DFT results

Compound & Space group & Method & Remark & Energy of formation [eV per atom] & measured \\
\hline
InGa₂P₃ & R3, rhombohedral & MACE-MPA-0 (machine-learned potential) & - & -0.34 & - \\
La2ScIn9 & P-3m1 & LDA & doubtful: it includes the strain energy of another functional's geometry & -0.48 & - \\
hexagonal CdS & - & PBE & - & -0.64 & formation enthalpy = -161.9 kJ/mol (greenockite, 298.15 K) \\
BaHfPt₂ & Amm2, orthorhombic & SCAN & doubtful: it includes the strain energy of another functional's geometry & -0.78 & - \\
AuCu & P6₃/mmc, hexagonal & vdW-DF & doubtful: it includes the strain energy of another functional's geometry & 0.33 & AuCu (AuCu I, P4/mmm): formation enthalpy = -17.9 kJ/mol (298 K) \\
AuCuSn₂ & P-3m1, trigonal & revPBE+D3(BJ) & - & -0.12 & - \\
Ta₂NbAl₉ & C2/m, monoclinic & r²SCAN & - & -0.41 & - \\
MoNiSi₂ & Pmn2₁, orthorhombic & PBEsol & doubtful: it includes the strain energy of another functional's geometry & -0.39 & - \\
Al2NCl & Pmn21 & LDA & - & -1.07 & - \\
SnZnS₂ & P-6m2, hexagonal & optB88-vdW & - & -0.58 & - \\
TiMoN2 & P63/mmc & WC & - & -1.38 & - \\
W3MoSe12 & P4/mmm & LDA & doubtful: it includes the strain energy of another functional's geometry & 0.25 & - \\
TiMoCSi & R3m, rhombohedral & AM05 & doubtful: it includes the strain energy of another functional's geometry & -0.48 & - \\
ZrPtSe₄ & P2/m, monoclinic & SevenNet-0+D3(BJ) (machine-learned potential) & - & -0.81 & - \\
GeZrO₃ & Amm2, orthorhombic & PW91 & doubtful: it includes the strain energy of another functional's geometry & -2.40 & - \\
Al₂NP & P-6m2, hexagonal & r²SCAN & doubtful: it includes the strain energy of another functional's geometry & -0.07 & - \\